Calculated properties

* Be24HfMn [C2/m]: AM05 density of states within about 0.4 eV of the Fermi level 0.214 states/eV per atom, spin polarisation near the Fermi level -2.31 %, largest spin moment on one atom 2.330 μB
* Si6GeC5 [Pm]: PBE density of states within about 0.4 eV of the Fermi level 0.084 states/eV per atom, energy of mixing from SiGe and SiC in the Pm structure -42.58 meV/atom
* Pt<sub>5</sub>InPb [P4/mmm]: vdW-DF-C09 density of states within about 0.4 eV of the Fermi level 0.496 states/eV per atom
* Ti<sub>2</sub>CuAl [Cmmm], Zr<sub>Ti</sub> defect, 25% Zr substitution: PBEsol density of states within about 0.4 eV of the Fermi level 0.923 states/eV per atom
* Nb<sub>4</sub>TaC<sub>4</sub>N [Amm2]: PBE density of states within about 0.4 eV of the Fermi level 0.686 states/eV per atom, energy of mixing from Nb4TaN5 and Nb4TaC5 in the Amm2 structure -12.10 meV/atom
* hexagonal Ti<sub>5</sub>Si<sub>3</sub>: PBEsol density of states within about 0.4 eV of the Fermi level 0.690 states/eV per atom
* RhPt [R-3m], Ni<sub>Pt</sub> defect, 6.25% Ni substitution: PBEsol density of states within about 0.4 eV of the Fermi level 1.564 states/eV per atom
* ordered Hf<sub>0.5</sub>Zr<sub>0.5</sub> [P-6m2], Y<sub>Zr</sub> defect, 1/18 substitution: r2SCAN density of states within about 0.4 eV of the Fermi level 0.858 states/eV per atom